Task: estimate the RPBE//r2SCAN+rVV10 result for the removal of one surface atom as Rh(g) on initially bare Rh(111), after adsorbing 12.1 F per nm² (0.75 nm² cell) (remark: not checked against measurements; a rebuilt layer, which a real surface needn't reach; an upper bound; r2SCAN+rVV10's magnetism here may be an artefact).
Answer: removal energy at the easiest site found, with any ligands taken from the surface 5.05 eV

Q: What does HSE06//r2SCAN+rVV10 give for the removal of one surface atom as SiF4(g) on 4H-SiC(000-1) (top C atoms each bonded to one H) after replacing 9.2 H/nm² with F (A = 0.98 nm² per surface cell) (remark: not checked against measurements; a rebuilt layer, which a real surface needn't reach; an upper bound; on the hexagonally stacked one of this polytype's two terraces; this coverage is unstable against its neighbours, or a lower structure was missed)?
A: The removal energy at the easiest site found, with any ligands taken from the surface is 8.63 eV.

Task: estimate the RPBE//r2SCAN+rVV10 result for the removal of one surface atom as SrF2(g) on tetragonal SrTiO3(001) in a reconstructed, hydroxylated SrO-terminated form with OH shared between two Sr and lattice OH, after adsorption of 6.6 HF nm⁻² (A = 1.21 nm² per surface cell) (remark: not checked against measurements; a rebuilt layer, which a real surface needn't reach; an upper bound).
Answer: removal energy at the easiest site found, with any ligands taken from the surface 2.64 eV

Task: estimate the HSE06//r2SCAN+rVV10 result for the removal of one surface atom as GeI(g) on clean p(2×2)-reconstructed Ge(100) surface with asymmetric (buckled) dimers after uptake of 3.1 I atoms/nm² (A = 1.28 nm² per surface cell) (remark: not checked against measurements; an upper bound).
Answer: removal energy at the easiest site found, with any ligands taken from the surface 4.13 eV

Q: What does r2SCAN+rVV10 give for the removal of one surface atom as SiF4(g) on Si(111) slab with F surface coverage of 3.9 atoms per square nanometre, built from the bare (2×2) surface with adatoms and rest atoms (A = 1.53 nm² per surface cell) (remark: not checked against measurements; an upper bound)?
A: The removal energy at the easiest site found, with any ligands taken from the surface is 3.20 eV.

Task: estimate the HSE06//r2SCAN+rVV10 result for the removal of one surface atom as NH3(g) on GaN(10-10):OH,H (one OH per top Ga, one H per top N) + 2.0 HF nm⁻² (A = 0.99 nm² per surface cell) (remark: not checked against measurements; a rebuilt layer, which a real surface needn't reach; an upper bound).
Answer: removal energy at the easiest site found, with any ligands taken from the surface 0.52 eV